First-principles data

## IrRh3As4I4, sheet
DFT (LDA) results
remark: doubtful: it includes the strain energy of another functional's geometry
mixing energy relative to isostructural RhAsI and IrAsI sheets: -3.714 meV atom⁻¹